1. amorphous In-Zn-O with In:Zn = 5:1, O atom (bonded to 3 In and 1 Zn; 3.12 Å from the defect) at an O vacancy holding one H (charge +1; as H on metal; the missing O was bonded to 4 In; nearest metals In at 2.0 Å, In at 2.4 Å, In at 2.5 Å, In at 2.7 Å and Zn at 3.1 Å): r²SCAN (remark: not checked against measurements; a learned potential made the glass; without the cell's charged background, about 0.2 eV higher per unit of positive charge; with the core hole its sign may differ) initial-state O 1s binding energy relative to the average for oxygen in the defect-free film 0.30 eV, O 1s binding energy shift in the initial-state approximation, relative to the same atom without the defect 0.14 eV
2. amorphous In-Ga oxide (In:Ga = 2:1), O atom (bonded to 3 In and 1 Ga; 3.95 Å from the defect) at interstitial H (charge -1; as a hydroxyl; nearest metals Ga at 2.4 Å, In at 2.5 Å, In at 2.7 Å, In at 2.9 Å and In at 3.0 Å): r²SCAN (remark: not checked against measurements; a learned potential made the glass; the structure isn't a minimum in HSE06; it may ionize in a larger cell; metals trap two of the electrons, and in HSE06 such forms are almost never as stable as charge +1; without the cell's charged background, about 0.2 eV higher per unit of positive charge; with the core hole its sign may differ) initial-state O 1s binding energy relative to the average for oxygen in the defect-free film 0.29 eV, O 1s binding energy shift in the initial-state approximation, relative to the same atom without the defect -0.19 eV
3. non-crystalline InGaZnO$_4$, O atom (bonded to 2 In and 2 Zn; 2.49 Å from the defect) at an O vacancy holding one H (charge -1; as H on metal; the missing O was bonded to 1 In and 2 Ga; nearest metals Ga at 1.7 Å, Ga at 1.8 Å, In at 2.4 Å, Zn at 2.8 Å and Zn at 3.2 Å): r²SCAN (remark: not checked against measurements; a learned potential made the glass; metals trap two of the electrons, and in HSE06 such forms are almost never as stable as charge +1; without the cell's charged background, about 0.2 eV higher per unit of positive charge; with the core hole its sign may differ) initial-state O 1s binding energy relative to the average for oxygen in the defect-free film -0.09 eV, O 1s binding energy shift in the initial-state approximation, relative to the same atom without the defect -0.17 eV
4. amorphous Ga-Zn oxide (Ga:Zn = 5:1), O atom (bonded to 3 Ga; 3.04 Å from the defect) at interstitial H (charge -1; as H on metal; nearest metals Ga at 1.6 Å, Ga at 2.6 Å, Ga at 2.7 Å, Ga at 2.8 Å and Zn at 2.9 Å): r²SCAN (remark: not checked against measurements; a learned potential made the glass; usually not the lowest form at this charge; without the cell's charged background, about 0.2 eV higher per unit of positive charge; with the core hole its sign may differ) initial-state O 1s binding energy relative to the average for oxygen in the defect-free film -0.01 eV, O 1s binding energy shift in the initial-state approximation, relative to the same atom without the defect -0.04 eV
5. a-InGaZnO (In:Ga:Zn = 4:1:1), O atom (bonded to 4 In; 2.64 Å from the defect) at an O vacancy holding two H (charge 0; as two H on metals; the missing O was bonded to 4 In; nearest metals In at 2.1 Å, In at 2.2 Å, In at 2.3 Å, In at 2.4 Å and Ga at 3.2 Å): r²SCAN (remark: not checked against measurements; a learned potential made the glass; with the core hole its sign may differ) initial-state O 1s binding energy relative to the average for oxygen in the defect-free film 0.10 eV, O 1s binding energy shift in the initial-state approximation, relative to the same atom without the defect 0.16 eV
6. amorphous In-Ga oxide (In:Ga = 1:1), O atom (bonded to 1 In and 2 Ga; 2.85 Å from the defect) at an O vacancy (charge 0; the missing O was bonded to 3 In and 1 Ga; nearest metals Ga at 1.6 Å, In at 2.1 Å, In at 2.6 Å, In at 2.6 Å and Ga at 3.6 Å): r²SCAN (remark: not checked against measurements; a learned potential made the glass; with the core hole its sign may differ) initial-state O 1s binding energy relative to the average for oxygen in the defect-free film 0.50 eV, O 1s binding energy shift in the initial-state approximation, relative to the same atom without the defect -0.16 eV
7. amorphous In-Zn-O with In:Zn = 1:1, O atom (bonded to 3 In and 1 Zn; 3.76 Å from the defect) at an O vacancy (charge 0; the missing O was bonded to 2 In and 2 Zn; nearest metals In at 1.7 Å, In at 2.0 Å, Zn at 2.1 Å, Zn at 2.5 Å and In at 3.6 Å): r²SCAN (remark: not checked against measurements; a learned potential made the glass; with the core hole its sign may differ) initial-state O 1s binding energy relative to the average for oxygen in the defect-free film 0.15 eV, O 1s binding energy shift in the initial-state approximation, relative to the same atom without the defect 0.01 eV
8. amorphous In-Zn-O with In:Zn = 2:1, O atom (bonded to 3 In and 1 Zn; 2.74 Å from the defect) at an O vacancy holding one H (charge -1; as H on metal; the missing O was bonded to 3 In; nearest metals In at 1.8 Å, In at 2.1 Å, In at 2.7 Å, In at 3.5 Å and In at 3.6 Å): r²SCAN (remark: not checked against measurements; a learned potential made the glass; it may ionize in a larger cell; metals trap two of the electrons, and in HSE06 such forms are almost never as stable as charge +1; without the cell's charged background, about 0.2 eV higher per unit of positive charge; with the core hole its sign may differ) initial-state O 1s binding energy relative to the average for oxygen in the defect-free film -0.20 eV, O 1s binding energy shift in the initial-state approximation, relative to the same atom without the defect 0.00 eV